## rhombohedral H2 S2 Se1 Th2 (R3̄m), 2D sheet, 1L
r2SCAN+rVV10 results
electron effective mass m*: 0.68 m_e